Calculated properties

[r2SCAN meta-GGA] [11̄0] asymmetric tilt Σ3 (111̄)/(1̄1̄5) GB of Si (diamond structure) (remark: a lower structure may exist): d_min(Si-Si) = 2.30 Å
[rev-vdW-DF2] tetragonal pentavanadium trisilicide: nearest-neighbour Si-Si distance = 2.354 Å, shortest Si-V interatomic distance = 2.474 Å, nearest-neighbour V-V distance = 2.354 Å
[r2SCAN meta-GGA] orthorhombic nickel monosilicide (NiSi) (space group Pnma), MnP structure with b < a < c, under (010) biaxial tension, equal in-plane strains, zero out-of-plane normal stress: minimum Si–Si distance at maximum stress among atoms that are neighbors in the unstrained crystal = 2.63 Å, d_max(Si–Si) at peak stress over the neighbour pairs of the undeformed lattice = 2.63 Å
[r2SCAN meta-GGA] tetragonal tungsten disilicide (WSi₂) (space group I4/mmm), C11b-type, sheared along [110] on the (001) plane, remaining stresses relaxed to zero: minimum Si–Si distance at maximum stress among atoms that are neighbors in the unstrained crystal = 2.36 Å, d_max(Si–Si) at peak stress over the neighbour pairs of the undeformed lattice = 3.11 Å, d_min(W–Si) at peak stress (neighbor pairs of the unstrained lattice) = 2.42 Å, max. W-Si interatomic distance at max. stress (zero-strain neighbor list) = 3.00 Å